crystal  space group  method  remark  mixing enthalpy with respect to P4/mmm K2TaNbO6 and P4/mmm Na2TaNbO6 [meV per atom]
orthorhombic KNaTaNbO6  Pmmm  DFT-r2SCAN  doubtful: the cell and its end members may not have kept one structure  1.247